{"formula": "cubic Y4In3Cu", "sg": "#229", "xc": "r2SCAN", "electronic density of states near the Fermi level (within about 0.4 eV) [states/eV per atom]": 0.630, "polycrystalline shear modulus in the Voigt-Reuss-Hill approximation [GPa]": 32.05, "Young's modulus E in the Hill approximation [GPa]": 82.69, "energy of mixing ΔE_mix (reference states: YCu and YIn, both in space group Pm-3m) [meV per atom]": 28.52, "Poisson's ratio ν_H in the Hill approximation": 0.290, "polycrystalline longitudinal sound velocity [km s⁻¹]": 4.167}
{"formula": "orthorhombic tungsten tetraboride", "sg": "#71", "case": "V_{B}^{×} center, supercell of 40 atoms", "xc": "PBEsol", "electronic density of states near the Fermi level (within about 0.4 eV) [states/eV per atom]": 0.175}
{"formula": "trigonal NbSiC2", "sg": "#156", "case": "Sc_{Nb} center (site 2 of 2), 1 out of 8", "xc": "LDA", "electronic density of states near the Fermi level (within about 0.4 eV) [states/eV per atom]": 0.330}
{"formula": "rhombohedral FePdSi4", "sg": "#166", "xc": "SCAN", "electronic density of states near the Fermi level (within about 0.4 eV) [states/eV per atom]": 0.321}
{"formula": "rhombohedral Lu2Zn17", "sg": "#166", "xc": "r2SCAN", "electronic density of states near the Fermi level (within about 0.4 eV) [states/eV per atom]": 0.219}
{"formula": "monoclinic W2Mo2Ge3Si5", "sg": "#6", "case": "H_{i}^{×} center, supercell of 24 atoms", "xc": "PBEsol", "electronic density of states near the Fermi level (within about 0.4 eV) [states/eV per atom]": 0.183}
{"formula": "hexagonal Li2ZnVO4", "sg": "#187", "case": "Vac_{V}^{×} center, supercell of 32 atoms", "xc": "PBE", "remark": "doubtful", "electronic density of states near the Fermi level (within about 0.4 eV) [states/eV per atom]": 0.215, "spin polarization near the Fermi level [%]": 6.79}
{"formula": "monoclinic HfZrTi3MoN6", "sg": "#8", "xc": "PBEsol", "electronic density of states near the Fermi level (within about 0.4 eV) [states/eV per atom]": 0.411, "energy of mixing ΔE_mix (reference states: Hf2Ti3MoN6 and Zr2Ti3MoN6, both in space group Cm) [meV per atom]": -0.573}